First-principles data

Mo1 Sb1 Tc1 U1 (No. 216)
functional: PBE
density: 12.30 g/cm^3
energy relative to the most stable decomposition products: 220 meV per atom
E$_{coh}$ per atom: 5.46 eV atom⁻¹
DOS at the Fermi level: 1.33 per eV per atom

HoPd2Ge (Pnma)
functional: PBE
density: 10.17 g/cm^3
energy relative to the most stable decomposition products: -26 meV per atom
DOS at the Fermi level: 0.34 per eV per atom

Rb2AsTe3 (P-1)
functional: HSE06
calculated minimum direct band gap: 1.39 eV

La1 O1 S2 Tl1 (No. 129)
functional: r²SCANh
atomic volume: 21.7 Å³ per atom